Computed values

[r2SCAN+D4] rhombohedral Ga₃AlP₃Sb(112̄0) surface (R3m), 9.9 Å film: IP = 5.08 eV
[r2SCAN+rVV10] tetragonal Zn₅S₂SeTe₂(100) surface (I4̄m2), 6.1 Å film: IP = 5.26 eV
[r²SCAN] orthorhombic KNaPdS₂(010) surface (Cmc2₁), 11.0 Å film: IP = 3.68 eV
[r2SCAN+SOC] GaB2P3 (Imm2), (100) surface, 6.7 Å film: IP = 5.64 eV